Within HSE06, C6H14Cl2CuN6O4 in P21/c is found to have a calculated smallest direct gap of 4.02 eV.

Within HSE06, C8H4Br6 in C2/c is found to have a calculated smallest direct gap of 4.12 eV and a calculated band gap with SOC of 4.00 eV.